Calculated properties

crystal; system; theory; Mg Bader charge averaged over 4 atoms located 2.4 Å from the center of the defect [e]; O Bader charge averaged over 4 atoms located 2.5 Å from the center of the defect [e]; QTAIM charge of a single Mg atom 3.2 Å away from the defect centre [e]; QTAIM charge of a single O atom 3.3 Å away from the defect centre [e]; O Bader charge averaged over 4 atoms located 3.7 Å from the center of the defect [e]; QTAIM charge of a single Mg atom 3.7 Å away from the defect centre [e]
rock-salt MgO; F_O-V_Mg pair, charge -1; DFT-r2SCAN; 1.67; -1.64; 1.67; -1.64; -1.67; 1.67